HSE06 gives the H-adatom–Mo-vacancy complex in a free-standing 2H-MoSe2 monolayer (remark: the spin is unsure; may be a broken-symmetry spin state; such sites, shapes and spins missed their lab check) a net spin moment (charge -1) of 2 μB and a net spin moment (charge -2) of 1 μB. HSE06 gives N_S in free-standing puckered monolayer GeS (remark: such sites, shapes and spins missed their lab check) a net spin moment (charge -1) of 0.0 μB, a distance from the N atom to its nearest neighbour, Ge (charge -1) of 1.89 Å and a Bader charge of the N atom (charge -1) of -1.62 e. HSE06 gives a-HfO2/a-InGaZnO4 interface with a nearby oxygen vacancy (4.0 Å from interface 1 in a-InGaZnO4, coordinated by 3 Ga) (remark: one site in one model) a net spin moment (charge state +2) of 0.00 μB and a shortest distance across the vacancy, Ga-Ga (charge state +2) of 3.27 Å. HSE06 predicts that a Ga vacancy with added H near the interface of amorphous SiO2 on amorphous InGaZnO4 (model 2) (within non-crystalline InGaZnO4, 2.4 Å from interface no. 1) (remark: one site in one model; the defect moves or rebonds away from this site) has a net spin moment (charge state +1) of 1 μB, a length of the H atom's shortest bond, to O (charge state +1) of 0.991 Å, an intrinsic atomic orbital (IAO) charge of the H atom (charge state +1) of 0.38 e and a largest Hirshfeld spin of one atom, on O (charge state +1) of 0.49 μB. HSE06 predicts that a Si dangling bond (backed by two O and one Si) with added OH near the interface of SiO2 on Si0.75Ge0.25(110) strained to Si (within non-crystalline SiO2, 1.4 Å from interface no. 1) (remark: one site in one model) has a net spin moment (charge state 0) of 0.00 μB. HSE06 gives interstitial H atom in the vicinity of the a-HfO2/a-InGa3Zn2O8 interface (0.6 Å inside a-InGa3Zn2O8 from interface 2, coordinated by 1 O (q = +1) or by 1 Ga and 1 Hf (q = -1)) (remark: one site in one model) a net spin moment (charge state 0) of 1 μB, a length of the H atom's shortest bond, to Ga (charge state 0) of 1.612 Å, an intrinsic atomic orbital (IAO) charge of the H atom (charge state 0) of -0.23 e and a largest Hirshfeld spin of one atom, on O (charge state 0) of 0.79 μB. HSE06 predicts that an ordinary bond between two Si atoms near the SiO2/Si(001) boundary in model 2 (1.9 Å on the Si side of interface 1, site with 2 O and 2 Si bonded neighbours) (remark: one site in one model) has a net spin moment (charge state 0) of 0.00 μB and a shortest distance across the vacancy, Si-Si (charge state 0) of 2.44 Å. HSE06 predicts that an N dangling bond (backed by three Ga) with S in place of the N near the interface of SiO2 on the polar faces of GaN (distance from interface 2 1.0 Å, within GaN, (000-1) N-face in contact with SiO2) (remark: one site in one model) has a net spin moment (charge state 0) of 0.00 μB, a length of the S atom's shortest bond, to Ga (charge state 0) of 2.221 Å and an intrinsic atomic orbital (IAO) charge of the S atom (charge state 0) of -0.14 e.